According to rev-vdW-DF2 with spin-orbit coupling, a 5-layer stack of MoS2 in AbA BcB CbC BaB AbA stacking (stacking notation starts at the bottom, capitals mark anions) (remark: not checked against measurements) has a conduction band edge E_c at 0.53 of the Γ–K distance from the zone center, relative to the vacuum level on the upper side of -4.651 eV, a share of the CBM partial charge density in layer 1 from the bottom of 22 %, a share of the CBM partial charge density in layer 2 from the bottom of 36 %, a share of the CBM partial charge density in layer 3 from the bottom of 28 %, a share of the CBM partial charge density in layer 4 from the bottom of 11 % and a share of the CBM partial charge density in layer 5 from the bottom of 3 %.

At the HSE06 on r²SCAN+rVV10 geometries level, a 5-layer stack of WSe2 in AbA BcB CaC BcB AbA stacking (stacking notation starts at the bottom, capitals mark anions) (remark: not checked against measurements) shows a conduction band edge E_c at 0.56 of the Γ–K distance from the zone center, relative to the vacuum level on the upper side of -3.539 eV, a share of the CBM partial charge density in layer 1 from the bottom of 13 %, a share of the CBM partial charge density in layer 2 from the bottom of 25 %, a share of the CBM partial charge density in layer 3 from the bottom of 25 %, a share of the CBM partial charge density in layer 4 from the bottom of 25 % and a share of the CBM partial charge density in layer 5 from the bottom of 13 %.